At the DFT-PBE level, Ba3Sr3Pb2SO (I-42m) (remark: doubtful: the cell and its end members may not have kept one structure) shows a ΔE<sub>mix</sub> vs. P-4m2 Ba<sub>3</sub>Sr<sub>3</sub>Pb<sub>2</sub>O<sub>2</sub> and P-4m2 Ba<sub>3</sub>Sr<sub>3</sub>Pb<sub>2</sub>S<sub>2</sub> of 1.592 meV atom⁻¹.